crystal, functional, remark, rate per path of hopping along the step's foot (25 °C) [s⁻¹], rate per path of hopping along the step's foot (100 °C) [s⁻¹], rate per path of hopping along the step's foot (250 °C) [s⁻¹], rate per path of hopping along the step's foot (400 °C) [s⁻¹]
single silver adatom at a close-packed step of Cu(100), transition-state theory on PBEsol with r²SCAN+rVV10's prefactor, the same calculation in r2SCAN+rVV10 missed its lab check on barriers, 8.1e+07, 6.3e+08, 6.7e+09, 2.5e+10